With r²SCAN, we obtain for W₂NiIr [Pmmm, orthorhombic] an average QTAIM atomic volume of W of 13.8 Å^3, an average QTAIM atomic volume of Ni of 11.6 Å^3 and an average QTAIM atomic volume of Ir of 17.0 Å^3.
Calculations on GaZrF₅ [P2₁/c, monoclinic] with r²SCAN yield a dNN(Zr–F) of 2.04 Å and a dNN(Ga–F) of 2.16 Å.